Simulation summary

rev-vdW-DF2 gives ordered GeSe0.75Te0.25 (space group Pm) a hole mass (harmonic mean over directions) of 0.338 m_e, a shear modulus (Hill average) of 15.59 GPa, a Young's modulus (Hill average) of 39.34 GPa and a Poisson's ratio (Hill average) of 0.262.
r2SCAN+D3(BJ) gives InB2N2Sb (space group P3m1) (at a pressure of 3 GPa) a lattice constant a of 2.774 Å, a lattice constant c of 10.56 Å, a density of 6.755 g/cm³, a mean distance to the nearest neighbour of 1.864 Å, a shortest distance from N to its first shell of neighbours of 1.609 Å and a longest distance from N to its first shell of neighbours of 1.660 Å.
DFT (PBEsol) predicts that iridium cobalt silicide (IrCoSi4) (space group R-3m) (at a pressure of 2 GPa) has a lattice constant a of 3.838 Å, a lattice constant c of 19.34 Å, a density of 7.339 g/cm³ and a mean distance to the nearest neighbour of 2.305 Å.
PBE+D3(BJ) predicts that tantalum tungsten molybdenum sulfide (Ta2WMoS8) (space group Cm) (sheared by +4.5% between the [010] and [100] axes) has a density of states within about 0.4 eV of the Fermi level of 0.413 states/eV per atom, an energy relative to the unstrained cell of 1.814 meV/atom and a shear stress of 0.656 GPa.